Calculated properties

[r2SCAN] CuCs2BrCl6 (No. 139): length of lattice vector a = 7.614 Å, c-axis lattice parameter = 10.65 Å
[r²SCAN+SOC] Bi2Ca4O (No. 139), Ge_Bi, 1 out of 10 (remark: doubtful): ΔE_sub = 1.20 eV
[r2SCAN] RhPt2Zn4 (I4/mmm), neutral Rh-on-Zn antisite, 28-atom cell, from the pure elements: energy of formation = 1.64 eV
[rVV10] Sn3TiS4Se4 (No. 6), Bi_Sn (site 3 of 3), 1 out of 6: DOS near EF (about ±0.4 eV) = 0.391 states/eV per atom
[LDA] Nb2SSe3 (No. 187), Sb_Nb (site 1 of 3), 1 out of 12 (remark: doubtful: it includes the strain energy of another functional's geometry): ΔE_sub = 4.03 eV
[PET-OMat-S (machine-learned potential)] CuAl2-type NiTa2 (No. 140), Fe_Ni, 1 out of 8: ΔE_sub = 0.27 eV
[HSE06] Ag5ZrMg4 (110) surface (No. 123), 8.9 Å thick: calculated band gap = 0.00 eV
[HSE12s+SOC] Zn2RhTi3 (110) surface (No. 99), 8.8 Å thick (remark: doubtful: it includes the strain energy of another functional's geometry): surface formation energy = 2.00 J m-2
[LDA] hexagonal perovskite Ta4Ba5O15, P_O (site 1 of 3), 1 out of 15 (remark: doubtful: it includes the strain energy of another functional's geometry): ΔE_sub = 7.49 eV
[PET-MAD-S 1.6 (machine-learned potential)] RuYP (No. 189), neutral V_P (next to 3 Ru and 6 Y), 27-atom cell, μi = μi(pure element): energy of formation = 3.98 eV
[r2SCAN] AgFeZr2F11 (C2/m), Hf substituting for Zr, 1 in 4: length of lattice vector a = 9.290 Å, b-axis lattice constant = 6.897 Å, c-axis lattice parameter = 7.787 Å, avg. dopant–NN distance (7 neighbors) = 2.058 Å, relative variation of the volume per atom = -0.313 %
[SG4] Sn3TaS8 (No. 164), neutral V_S (site 1 of 4), supercell size: 36 atoms: DOS near EF (about ±0.4 eV) = 0.179 states/eV per atom
[sX-LDA] HgCsFCl2 (010) surface (No. 11), 4.5 Å thick (remark: doubtful: it includes the strain energy of another functional's geometry): surface formation energy = 0.20 J m-2
[r2SCAN] Mg3Au2Zn4 (C2/m), (010) surface, 6.4 Å film: DOS near EF (about ±0.2 eV) = 0.390 states/eV per atom
[HISS] Mg4In2N (I41/amd), (110) surface, 4.6 Å film: calculated band gap = 0.00 eV
[PBEsol] ZrNiSi (I4/mmm), (001) surface, 19.4 Å film: DOS near EF (about ±0.2 eV) = 0.697 states/eV per atom
[PET-OMat-S (machine-learned potential)] HgLi2Br4 (No. 111), In_Hg, 1 out of 4: ΔE_sub = -0.45 eV
[PBEsol] FeSrO6I (11-20) surface (No. 149), 10.4 Å thick (remark: not the ground state): VBM depth below vacuum = 5.95 eV
[HSE06] NiAs-type BaO (P63/mmc), (10-10) surface, 9.7 Å film: average distance from each atom to its closest neighbor = 2.647 Å, film thickness (nucleus to nucleus) = 8.291 Å, minimum interatomic distance = 2.593 Å
[HSE12s] Sn4Pt3 (001) surface (No. 12), 10.8 Å thick: WF = 4.60 eV
[LDA] FeMoV6 (No. 200), neutral vanadium antisite on the Mo site, supercell size: 32 atoms: DOS near EF (about ±0.4 eV) = 1.159 states/eV per atom
[mTASK] Ti3ZrTe8 (No. 166), two-dimensional crystal, 2L: WF = 4.60 eV
[r2SCAN] ZnTaTi2 (110) surface (No. 123), 4.5 Å thick: average distance from each atom to its closest neighbor = 2.640 Å, film thickness (nucleus to nucleus) = 2.285 Å, minimum interatomic distance = 2.619 Å
[MS1] Ti3ZnN (Cmcm), C substituting for N, 1 in 6 (remark: doubtful: it includes the strain energy of another functional's geometry): ΔE_sub = 1.96 eV
[LDA] La8AsTe4S3 (R-3m), neutral As-on-S antisite, 32-atom cell, from the pure elements (remark: doubtful: it includes the strain energy of another functional's geometry): energy of formation = 1.09 eV
[r²SCAN+D3(BJ)-ATM] Pt2Cu (P63/mmc), (0001) surface, 13.2 Å film: surface formation energy = 1.35 J m-2
[r2SCAN] NiMoSi (No. 62): volume per atom = 12.6 Å³ per atom
[r²SCAN+SOC] Ca3Mg4Y2 (P-3m1), (10-11) surface, 12.9 Å film: DOS near EF (about ±0.2 eV) = 1.003 states/eV per atom
[MS-B86bl] MoReS3Te (Pmn21), sheet, 1 layer (remark: doubtful: it includes the strain energy of another functional's geometry): formation energy per atom = -0.34 eV atom⁻¹
[PBEsol+D3] Al3AsSb2 (100) surface (No. 119), 10.6 Å thick: calculated minimum direct band gap = 0.969 eV
[HSE06] Ga3In3PAs5 (No. 8), Si_Ga (site 2 of 3), 1 out of 9 (remark: doubtful): ΔE_sub = 1.74 eV
[HSE06] Ag2Y3Si4 (010) surface (No. 12), 8.4 Å thick (remark: doubtful: it includes the strain energy of another functional's geometry): surface formation energy = 1.24 J m-2